the TiClI + Cl⁺ dissociation channel of isolated TiCl₂I⁺ was studied in ωB97M-V//ωB97X-D3(BJ) (remark: not checked against measurements; unsure, as CCSD(T) disagrees), where its dissociation energy at 0 K equals 8.32 eV.
the gas-phase dissociation GeCl3(OtBu)⁺ → GeCl3⁺ + OtBu was studied in ωB97M-V//ωB97X-D3(BJ) (remark: not checked against measurements; the ion is at best metastable), where its dissociation energy at 0 K equals 2.49 eV.
loss of H⁻ from gaseous SiHClBr⁻ to give SiClBr was studied in ωB97M-V//ωB97X-D3(BJ) (remark: not checked against measurements), where its dissociation energy at 0 K equals 3.64 eV.
the gas-phase dissociation ZrCpF2⁻ → ZrF2 + Cp⁻ was studied in ωB97M-V//ωB97X-D3(BJ) (remark: not checked against measurements; a ground state's spin is unsure), where its dissociation energy at 0 K equals 3.34 eV.
the gas-phase dissociation SiCpH3⁻ → SiCpH2 + H⁻ was studied in ωB97M-V//ωB97X-D3(BJ) (remark: not checked against measurements; the ion is at best metastable), where its dissociation energy at 0 K equals 2.55 eV.
Within ωB97M-V//ωB97X-D3(BJ), the gas-phase dissociation Htfac⁻ → CF3C(OH)CHCO + CH3⁻ (parent molecule: trifluoroacetylacetone (enol)) (remark: not checked against measurements) is found to have a dissociation energy at 0 K of 4.60 eV.
the gas-phase dissociation CoCl2(OH)⁻ → CoCl2⁻ + OH was studied in ωB97M-V//ωB97X-D3(BJ) (remark: not checked against measurements; unsure, as CCSD(T) disagrees), where its dissociation energy at 0 K equals 3.16 eV.
Within ωB97M-V//ωB97X-D3(BJ), the gas-phase fragmentation [AlH₂(SH)]⁺ → [AlH₂]⁺ + SH (remark: not checked against measurements) is found to have a dissociation energy at 0 K of 1.44 eV.
the gas-phase dissociation AlMeI2⁻ → AlMeI + I⁻ was studied in ωB97M-V//ωB97X-D3(BJ) (remark: not checked against measurements), where its dissociation energy at 0 K equals 1.72 eV.
the gas-phase dissociation GeMe2(SiH3)⁺ → GeMe(SiH3)⁺ + CH3 was studied in ωB97M-V//ωB97X-D3(BJ) (remark: not checked against measurements), where its dissociation energy at 0 K equals 3.43 eV.
the gas-phase dissociation SiMeF2⁻ → SiF2 + CH3⁻ was studied in ωB97M-V//ωB97X-D3(BJ) (remark: not checked against measurements), where its dissociation energy at 0 K equals 3.29 eV.
the gas-phase dissociation MoCpCl(CO)2⁺ → MoCp(CO)2⁺ + Cl was studied in ωB97M-V//ωB97X-D3(BJ) (remark: not checked against measurements; a ground state's spin is unsure), where its dissociation energy at 0 K equals 3.72 eV.
the fragmentation of gas-phase AlCl₂(OH)⁺ to OH⁺ and neutral AlCl₂ was studied in ωB97M-V//ωB97X-D3(BJ) (remark: not checked against measurements), where its dissociation energy at 0 K equals 7.23 eV.
Within ωB97M-V//ωB97X-D3(BJ), loss of Cl⁻ from gaseous HfCl₃(NiPr₂)⁻ to give HfCl₂(NiPr₂) (remark: not checked against measurements) is found to have a dissociation energy at 0 K of 2.44 eV.
Within ωB97M-V//ωB97X-D3(BJ), loss of F⁻ from gaseous WF₄Cl⁻ to give WF₃Cl (remark: not checked against measurements; a ground state's spin is unsure) is found to have a dissociation energy at 0 K of 4.13 eV.
Within ωB97M-V//ωB97X-D3(BJ), the AlI₂ + Br⁺ dissociation channel of isolated AlBrI₂⁺ (remark: not checked against measurements) is found to have a dissociation energy at 0 K of 6.31 eV.